TlAgFe2Cl8 (R-3, no. 148) was studied in r²SCAN+U+rVV10, where its density of states effective mass for electrons equals 14 m0, its effective density of states in the conduction band at room temperature equals 1.3e+21 cm^-3, its energy separation to the next conduction band of the same spin equals 0.00 eV, its hole effective mass mp* equals 14 m0, its m*_DOS,h equals 14 m0 and its effective density of states in the valence band at room temperature equals 1.3e+21 cm^-3. Within r2SCAN, CaZrGeO5 (C2/c) is found to have a density of states effective mass for electrons of 0.55 m0, an effective density of states in the conduction band at room temperature of 1e+19 cm^-3, a splitting between the lowest and second-lowest conduction bands of 0.52 eV, a hole effective mass mp* of 1.4 m0, a m*_DOS,h of 5.6 m0 and an effective density of states in the valence band at room temperature of 3.3e+20 cm^-3. Cs3KTl2Br6 (C2/m, no. 12) was studied in r²SCAN+rVV10, where its density of states effective mass for electrons equals 0.62 m0, its effective density of states in the conduction band at room temperature equals 1.2e+19 cm^-3, its splitting between the lowest and second-lowest conduction bands equals 1.07 eV, its hole effective mass mp* equals 3.7 m0, its m*_DOS,h equals 5.5 m0 and its effective density of states in the valence band at room temperature equals 3.2e+20 cm^-3. Within r2SCAN, Li2OsO5 (Cc) is found to have a density of states effective mass for electrons of 12 m0, an effective density of states in the conduction band at room temperature of 1e+21 cm^-3, a splitting between the lowest and second-lowest conduction bands of 0.00 eV, a hole effective mass mp* of 6.9 m0, a m*_DOS,h of 8.8 m0 and an effective density of states in the valence band at room temperature of 6.5e+20 cm^-3. rubidium hydroxide (P2_1/m, no. 11) was studied in r2SCAN, where its density of states effective mass for electrons equals 0.44 m0, its effective density of states in the conduction band at room temperature equals 7.4e+18 cm^-3, its splitting between the lowest and second-lowest conduction bands equals 1.80 eV, its hole effective mass mp* equals 2.7 m0, its m*_DOS,h equals 3.6 m0 and its effective density of states in the valence band at room temperature equals 1.7e+20 cm^-3. CsRbGd2Te4 (P-6m2, no. 187) was studied in r²SCAN+rVV10, where its density of states effective mass for electrons equals 0.96 m0, its effective density of states in the conduction band at room temperature equals 2.4e+19 cm^-3, its energy separation to the next conduction band of the same spin equals 0.00 eV, its hole effective mass mp* equals 0.75 m0, its m*_DOS,h equals 2.2 m0 and its effective density of states in the valence band at room temperature equals 8.2e+19 cm^-3. Within r²SCAN+U, Ba2CeWO6 (P-1, no. 2) is found to have a density of states effective mass for electrons of 1.9 m0, an effective density of states in the conduction band at room temperature of 6.4e+19 cm^-3, an energy separation to the next conduction band of the same spin of 0.10 eV, a m*_DOS,h of 38 m0, an effective density of states in the valence band at room temperature of 5.8e+21 cm^-3 and a ΔE to next VB (same spin) of 0.74 eV. C15H16N2O4S (P-1, no. 2) was studied in r²SCAN+rVV10, where its density of states effective mass for electrons equals 10 m0, its effective density of states in the conduction band at room temperature equals 8.5e+20 cm^-3, its splitting between the lowest and second-lowest conduction bands equals 0.00 eV, its hole effective mass mp* equals 23 m0, its m*_DOS,h equals 11 m0 and its effective density of states in the valence band at room temperature equals 9.4e+20 cm^-3.